[GGA-PBEsol] SrSbAsO6 (P312), +3% shear strain between [1-100] and [0001]: onset of strong absorption (10 per μm) = 4.159 eV, reflectance at 589 nm = 11.19 %, refractive index at 589 nm = 2.005, extinction coefficient at 589 nm = 0.000, refractive index at 193 nm = 1.940, extinction coefficient at 193 nm = 0.230
[r²SCAN] Ca3NiMnO6 (R-3c), -3.6% biaxial strain in the (11-20) plane, other dimensions held (remark: not the ground state): onset of strong absorption (10 per μm) = 3.225 eV, reflectance at 589 nm = 17.87 %, refractive index at 589 nm = 2.464, extinction coefficient at 589 nm = 0.013, refractive index at 193 nm = 1.907, extinction coefficient at 193 nm = 0.754
[DD-r2SCANH] rhombohedral Sr8SnPbO12 (R-3), +2% uniaxial strain along [11-20]: onset of strong absorption (10 per μm) = 5.333 eV, reflectance at 589 nm = 8.949 %, refractive index at 589 nm = 1.854, extinction coefficient at 589 nm = 0.000, refractive index at 193 nm = 2.037, extinction coefficient at 193 nm = 0.158
[r²SCAN] orthorhombic AlBiSe (Pnma), on the lattice of AlBiTe: onset of strong absorption (10 per μm) = 1.942 eV, reflectance at 589 nm = 32.67 %, refractive index at 589 nm = 3.558, refractive index at 193 nm = 1.386, extinction coefficient at 193 nm = 1.809
[GGA-PBEsol] monoclinic cadmium metaniobate (C2/m): onset of strong absorption (10 per μm) = 4.123 eV, reflectance at 589 nm = 15.76 %, refractive index at 589 nm = 2.317, extinction coefficient at 589 nm = 0.000, refractive index at 193 nm = 1.802, extinction coefficient at 193 nm = 1.289
[HSE] monoclinic Sn2SSeTe2 (P2): onset of strong absorption (10 per μm) = 1.475 eV, reflectance at 589 nm = 55.02 %, refractive index at 589 nm = 4.713, extinction coefficient at 589 nm = 3.045, refractive index at 193 nm = 1.375, extinction coefficient at 193 nm = 2.118
[HSE] trigonal ScTlSe2O8 (P-3m1): onset of strong absorption (10 per μm) = 6.006 eV, reflectance at 589 nm = 7.405 %, refractive index at 589 nm = 1.748, extinction coefficient at 589 nm = 0.000, refractive index at 193 nm = 2.340, extinction coefficient at 193 nm = 0.267
[RS-DDH] AlAsSiS (P3m1), -0.5% biaxial strain in the (0001) plane: onset of strong absorption (10 per μm) = 3.286 eV, reflectance at 589 nm = 23.93 %, refractive index at 589 nm = 2.916, extinction coefficient at 589 nm = 0.000, refractive index at 193 nm = 2.210, extinction coefficient at 193 nm = 2.018